DFT results

* NiSi in Pmmn, (100) surface, 10.4 Å film: PBE (remark: doubtful: it includes the strain energy of another functional's geometry) surface energy 1.5 J/m²
* NbTiGe2 in Cmmm, (010) surface, 9.5 Å film: r2SCAN (remark: doubtful: it includes the strain energy of another functional's geometry) surface energy 1.1 J/m²